Computed values

formula	case	method	remark	result
amorphous SiO₂ with 4.1 OH/nm²	reaction O-H* + SiPh(OMe)3 → O-SiPh(OMe)2* + MeOH (SiPh(OMe)3 = trimethoxy(phenyl)silane), lateral cell area 1.45 nm², under 10 Pa of gas	transition-state theory on optB88-vdW//r²SCAN+rVV10	r2SCAN+rVV10 missed its lab check on sticking probabilities; one patch of a glass that a learned potential made; the slab has a lower form	log10 of the net turnover frequency in s⁻¹ at 150 °C, neglecting competing reactions -4.6; log10 of the net turnover frequency in s⁻¹ at 250 °C, neglecting competing reactions -1.9; log10 of the net turnover frequency in s⁻¹ at 350 °C, neglecting competing reactions -2.1; log10 of the net turnover frequency in s⁻¹ at 450 °C, neglecting competing reactions -2.5
amorphous Al₂O₃ with 7.2 OH/nm²	reaction O-H* + MoO2Cl2 → O-MoO2Cl* + HCl at a full inhibitor layer of trichloro(propyl)silane (bound by Si(nPr)Cl3 + H* → SiC3H7Cl2* + HCl; 2.7 per nm²), lateral cell area 1.11 nm², under 10 Pa of gas	transition-state theory on r²SCAN+rVV10	not checked against measurements; from a constrained structure, not a true saddle; one patch of a glass that a learned potential made; the separated products may be too high; the slab has a lower form; with estimated vibrations	log10 of the net turnover frequency in s⁻¹ at 250 °C, neglecting competing reactions -3.9; log10 of the net turnover frequency in s⁻¹ at 400 °C, neglecting competing reactions -3.3; log10 of the net turnover frequency in s⁻¹ at 550 °C, neglecting competing reactions -2.9
amorphous HfO₂ with 6.7 OH/nm²	reaction O-H* + Hf(MeCp)2Me2 → O-Hf(MeCp)2Me* + CH4 (Hf(MeCp)2Me2 = dimethylbis(methylcyclopentadienyl)hafnium) at a full inhibitor layer of acetic acid (bound by AcOH + OH* → C2H3O2* + H2O; 6.7 per nm²), less one molecule per cell,, lateral cell area 1.19 nm², under 10 Pa of gas	transition-state theory on ωB97M-V//r²SCAN+rVV10	not checked against measurements; a surface atom is drawn up, over an unknown barrier; an unconfirmed saddle; one patch of a glass that a learned potential made; with estimated vibrations	log10 of the net turnover frequency in s⁻¹ at 150 °C, neglecting competing reactions -9.5; log10 of the net turnover frequency in s⁻¹ at 250 °C, neglecting competing reactions -8.1; log10 of the net turnover frequency in s⁻¹ at 350 °C, neglecting competing reactions -7.2
clean tungsten (110) surface	reaction Mo(C6H6)2 → C12H11Mo* + H* (by C-H scission) at a full inhibitor layer of aniline (bound by aniline → C6H6N* + ½ H2; 2.0 per nm²), less one molecule per cell,, lateral cell area 1.48 nm², under 10 Pa of gas	transition-state theory on rev-vdW-DF2//r²SCAN+rVV10	not checked against measurements; a structure isn't fully relaxed; an unconfirmed saddle; with estimated vibrations	log10 of the net turnover frequency in s⁻¹ at 150 °C, neglecting competing reactions 4.2; log10 of the net turnover frequency in s⁻¹ at 250 °C, neglecting competing reactions 4.2; log10 of the net turnover frequency in s⁻¹ at 350 °C, neglecting competing reactions 4.1
amorphous Si₃N₄ with 4.3×10¹⁴ cm⁻² NH₂ and 4.3×10¹⁴ cm⁻² NH	reaction Mo(CO)6 → MoC6O6(NH2)* (in which the surface's Si-N bond parts, with what it took from the surface in brackets) at a full inhibitor layer of 1,2,4-triazole (bound by triazole + NH2* → C2H2N3* + NH3; 3.4 per nm²), lateral cell area 1.16 nm², under 10 Pa of gas	transition-state theory on rev-vdW-DF2//r²SCAN+rVV10	not checked against measurements; its edge-sharing tetrahedra may be unusually reactive; one patch of a glass that a learned potential made; the slab has a lower form; with estimated vibrations	log10 of the net turnover frequency in s⁻¹ at 150 °C, neglecting competing reactions -18.1; log10 of the net turnover frequency in s⁻¹ at 250 °C, neglecting competing reactions -14.7; log10 of the net turnover frequency in s⁻¹ at 350 °C, neglecting competing reactions -12.7
clean ruthenium (0001) surface	reaction [C6H17N2Si]* + HfCpCl3 → Cl* + [C6H17N2Si]Hf(C5H5)Cl2* (HfCpCl3 = trichloro(cyclopentadienyl)hafnium) at a full inhibitor layer of bis(dimethylamino)dimethylsilane (bound by SiMe2(NMe2)2 → SiC6H17N2* + ½ H2; 1.9 per nm²), lateral cell area 1.57 nm², under 10 Pa of gas	transition-state theory on r²SCAN+rVV10	not checked against measurements; from a constrained structure, not a true saddle; the product can fall back, so it assumes a further step that takes 1 s; with estimated vibrations	log10 of the net turnover frequency in s⁻¹ at 150 °C, neglecting competing reactions -10.3; log10 of the net turnover frequency in s⁻¹ at 250 °C, neglecting competing reactions -11.1; log10 of the net turnover frequency in s⁻¹ at 350 °C, neglecting competing reactions -11.6
clean copper (111) surface	reaction OctSH → SH* + C8H17* (OctSH = 1-octanethiol), lateral cell area 1.48 nm², under 10 Pa of gas	transition-state theory on optB88-vdW//r²SCAN+rVV10	r2SCAN+rVV10 missed its lab check on sticking probabilities; the product can fall back, so it assumes a further step that takes 1 s; with estimated vibrations	log10 of the net turnover frequency in s⁻¹ at 150 °C, neglecting competing reactions -3.5; log10 of the net turnover frequency in s⁻¹ at 250 °C, neglecting competing reactions -4.0; log10 of the net turnover frequency in s⁻¹ at 350 °C, neglecting competing reactions -5.8; log10 of the net turnover frequency in s⁻¹ at 450 °C, neglecting competing reactions -7.2